Simulation summary

compound & system & functional & remark & result \\
\hline
interstitial H near the interface of amorphous La2O3 on amorphous SiO2 & 2.8 Å into the amorphous La2O3 from interface 1, bonded to 1 La + 1 O at charge +1, bonded to 4 La at charge -1 & r2SCAN meta-GGA & one site in one model; a metastable level in HSE06; the H stays a proton, with its electrons on the stack's own atoms; the same calculation in HSE06 missed its lab check & E(+1/0) − EV, with EV of amorphous La2O3 3.33 eV \\
oxygen vacancy (V_O) close to the interface between amorphous La2O3 and amorphous HfO2 & z = 1.2 Å into a-La2O3 (z = 0 at interface 1), bonding neighbors: 1 Hf, 3 La & HISS & one site in one model; the glass itself may hold the carrier; the same calculation in HSE06 missed its lab check & E(0/-1) − EV, with EV of amorphous La2O3 4.89 eV; E(-1/-2) − EV, with EV of amorphous La2O3 5.17 eV \\